Within PBE0-D3(BJ)//ωB97X-D3(BJ), gaseous Mo(OOH)Cl3 (remark: the singlet is spin-contaminated, so the true gap may be twice this) is found to have an energy of the singlet relative to the triplet of 34.0 kJ/mol.